First-principles data

Crystal	Symmetry	System	Theory	Density of states within about 0.4 eV of the Fermi level [states/eV per atom]
W₁₄NbTa	Cmmm	neutral missing tungsten atom (site 3 of 6), 32-atom simulation cell	HSE06	0.379